First-principles data

| compound | system | method | calculated widest gap near the Fermi level [eV] | calculated gap between filled and empty levels [eV] |
|---|---|---|---|---|
| Bi₅SbS₃Te₆ | selenium at the tellurium position (Se_{Te}) (site 2 of 6) in a sheet, 1 out of 12 | hybrid DFT (HSE06) | 1.193 | 1.193 |